| compound | system | method | remark | result |
|---|---|---|---|---|
| amorphous HfO<sub>2</sub> surface with an OH density of 6.7 nm⁻² | reaction [C4H9S]* + Hf(MeCp)2Me2 → Me* + [C4H9S]Hf(MeCp)2Me (Hf(MeCp)2Me2 = dimethylbis(methylcyclopentadienyl)hafnium) at a full inhibitor layer of butanethiol (bound by BuSH + OH* → C4H9S* + H2O; 3.3 per nm²), less one molecule per cell,, 1.19 nm² cell | r2SCAN+rVV10 | one patch of a glass that a learned potential made | reacting Hf-S distance at the transition state (shorter of two) 2.90 Å; reacting Hf-S distance at the transition state (longer of two) 3.02 Å; reacting C-Hf distance at the transition state (shorter of two) 2.51 Å; reacting C-Hf distance at the transition state (longer of two) 2.56 Å |
| clean (110) surface of tungsten | reaction [S]* + Hf(NMe2)4 → NMe2* + [S]Hf(NMe2)3* (Hf(NMe2)4 = tetrakis(dimethylamido)hafnium) at a full inhibitor layer of benzenethiol (bound by PhSH → C6H5* + S* + ½ H2; 2.0 per nm²), 1.48 nm² cell | r2SCAN+rVV10 | an unconfirmed saddle | reacting Hf-S distance at the transition state 2.83 Å; reacting Hf-N distance at the transition state 2.46 Å; reacting N-W distance at the transition state 2.77 Å |